Q: What does PBEsol give for Zr$_2$Ti$_2$VN$_5$ (010) (Imm2) (6.5 Å film)?
A: The mean nearest-neighbor separation is 2.084 Å, the slab thickness between the outermost nuclei is 4.527 Å and the minimum nearest-neighbour distance is 1.915 Å.

Task: estimate the rev-vdW-DF2 result for a nanosheet of 1T-ferrous chloride (4 layers).
Answer: mean nearest-neighbor separation 2.450 Å, thickness between the outermost atoms 20.43 Å and mean layer spacing 5.867 Å

Q: What does PBE give for TiCoSi (100) (Pnma) (12.2 Å film)?
A: The mean nearest-neighbor separation is 2.351 Å, the slab thickness between the outermost nuclei is 12.06 Å and the minimum nearest-neighbour distance is 2.188 Å.

Task: estimate the PBE result for Sb$_2$SeTe$_2$ (010) (Cm) (6.3 Å film).
Answer: mean nearest-neighbor separation 2.782 Å, slab thickness between the outermost nuclei 4.410 Å and minimum nearest-neighbour distance 2.530 Å

Q: What does PBEsol give for the (10-10) surface of WTeO6 (R-3) (4.4 Å film)?
A: The mean nearest-neighbor separation is 1.840 Å, the slab thickness between the outermost nuclei is 6.364 Å and the minimum nearest-neighbour distance is 1.688 Å.

Task: estimate the PBEsol result for ZrSiC$_2$ (10$\bar{1}$0) (P6$_3$mc) (14.3 Å film).
Answer: mean nearest-neighbor separation 1.941 Å, slab thickness between the outermost nuclei 13.94 Å and minimum nearest-neighbour distance 1.788 Å

Q: What does r2SCAN give for ordered Ca$_{0.75}$Sr$_{0.25}$ (111) (Pm$\bar{3}$m) (9.7 Å film)?
A: The mean nearest-neighbor separation is 3.964 Å, the slab thickness between the outermost nuclei is 6.633 Å and the minimum nearest-neighbour distance is 3.947 Å.

Task: estimate the PBEsol result for GaAlS$_3$ (010) (C2/m) (7.2 Å film).
Answer: mean nearest-neighbor separation 2.258 Å, slab thickness between the outermost nuclei 5.908 Å and minimum nearest-neighbour distance 2.182 Å

Task: estimate the PBEsol result for ordered Ga$_{0.5}$Al$_{0.5}$P (11$\bar{2}$0) (P3m1) (3.8 Å film).
Answer: mean nearest-neighbor separation 2.289 Å, slab thickness between the outermost nuclei 2.325 Å and minimum nearest-neighbour distance 2.279 Å

Q: What does PBE give for CrIrCoPb (110) (F$\bar{4}$3m) (6.7 Å film) (remark: doubtful)?
A: The mean nearest-neighbor separation is 2.532 Å, the slab thickness between the outermost nuclei is 5.603 Å and the minimum nearest-neighbour distance is 2.341 Å.

Q: What does PBEsol give for TaGeSi (0001) (P3$_2$12) (8.9 Å film)?
A: The mean nearest-neighbor separation is 2.591 Å, the slab thickness between the outermost nuclei is 7.041 Å and the minimum nearest-neighbour distance is 2.521 Å.

Task: estimate the PBE result for ordered Mg$_{0.5}$Cd$_{0.5}$Se (11$\bar{2}$0) (P3m1) (6.5 Å film).
Answer: mean nearest-neighbor separation 2.568 Å, slab thickness between the outermost nuclei 4.706 Å and minimum nearest-neighbour distance 2.521 Å